DD-r2SCANH with spin-orbit coupling gives TaRb3S4 [#217] a calculated band gap of 4.72 eV.

r²SCAN predicts that RhMg2B2 [#71] has a volume of 11.9 Å³/atom.

r²SCAN predicts that Pa2CdO6 [#141] has a calculated band gap of 3.26 eV.

r2SCAN+D4 predicts that S2O3Cl4 [#2] has a volume of 20.8 Å³/atom.